First-principles data

When BeHgMg2S4 in R3m is calculated with B3LYP, the calculated smallest direct gap is 2.555 eV, the shear modulus (Hill average) is 19.63 GPa, the Young's modulus (Hill average) is 53.02 GPa, the elastic constant C11 is 78.67 GPa, the elastic constant C12 is 47.70 GPa and the elastic constant C13 is 39.67 GPa.

When Al₅As₃Sb₂ in #44 (on the lattice of Ga5As3Sb2) is calculated with HISS+SOC, the calculated smallest direct gap is 1.551 eV.

We ran HSE06 on CuCd2GaSe4 in I-4 and found that its calculated smallest direct gap is 1.230 eV.

We ran r²SCAN on rock-salt MgSe in #225 (+2.4% uniaxial strain along [001]) and found that its calculated smallest direct gap is 3.262 eV. Experiment gives unstrained MgSe (zinc blende, F-43m) a band gap of 4.05 eV (300 K).

When Ga₃In₂P₂As₃ in #44 (+1% biaxial strain in the (001) plane) is calculated with v2-sregTM, the calculated smallest direct gap is 0.587 eV.

We ran HSE06 on PbSnCaTe₃ in #44 and found that its calculated smallest direct gap is 1.397 eV.

We ran HSE06 on AlPS₄ in #82 and found that its calculated smallest direct gap is 3.835 eV.

We ran DSH on Ca₃MgPBiI₂ in #6 and found that its calculated smallest direct gap is 1.373 eV.